- Mo3Ge2Si4 in C222: HSE06 (remark: doubtful) hole mass (harmonic mean over directions) 0.479 m_e
- La₂AgP₂O in C2/m, monoclinic: optB88-vdW (remark: doubtful: the gap is so narrow that the bands may be inverted) hole mass (harmonic mean over directions) 0.640 m_e
- MgIn₂Se₂Te₂ in P1, triclinic: r2SCAN hole mass (harmonic mean over directions) 0.363 m_e
- ScAl₅N₆ in P31m, trigonal: MVS (remark: doubtful) hole mass (harmonic mean over directions) 1.177 m_e
- MgAg₂GeS₄ in I4̄2m, tetragonal: TM hole mass (harmonic mean over directions) 0.491 m_e
- CsBrF₂ in P6₃/mmc, hexagonal: r2SCAN (remark: doubtful) hole mass (harmonic mean over directions) 3.584 m_e
- MgCuGaSe₃ in Cm, monoclinic: r2SCAN (remark: doubtful) hole mass (harmonic mean over directions) 0.811 m_e
- Ca₄AsBiO in I4mm, tetragonal: AM05 hole mass (harmonic mean over directions) 0.255 m_e
- HfSn2S2Se4 in P3m1: r2SCAN+rVV10 hole mass (harmonic mean over directions) 0.293 m_e
- MgSnPAs in I2₁2₁2₁, orthorhombic: PBEsol hole mass (harmonic mean over directions) 0.196 m_e, shear modulus (Hill average) 23.62 GPa, Young's modulus (Hill average) 62.06 GPa, Poisson's ratio (Hill average) 0.314, longitudinal speed of sound in a polycrystal 4.690 km/s
- Sc2InAlN4 in R-3m: LDA hole mass (harmonic mean over directions) 0.625 m_e
- ordered Sr₀.₇₅Ca₀.₂₅Se in Cmmm, orthorhombic: SCAN+rVV10 hole mass (harmonic mean over directions) 0.446 m_e
- B2NP in Pmc21: TASK hole mass (harmonic mean over directions) 0.281 m_e
- MgCd₂BeTe₄ in Pm, monoclinic: LDA hole mass (harmonic mean over directions) 0.260 m_e
- ordered LiTe₀.₂₅S₀.₇₅ in P1, triclinic: PBEsol hole mass (harmonic mean over directions) 0.718 m_e, shear modulus (Hill average) 13.83 GPa, Young's modulus (Hill average) 36.10 GPa, highest zone-centre vibration of the computed cell 457.9 cm⁻¹, energy of mixing from LiS and LiTe in the P-1 structure 26.73 meV/atom, Poisson's ratio (Hill average) 0.305
- CuInZrSe3 in P21/m: r2SCAN+rVV10 (remark: doubtful: the gap is so narrow that the bands may be inverted) hole mass (harmonic mean over directions) 0.416 m_e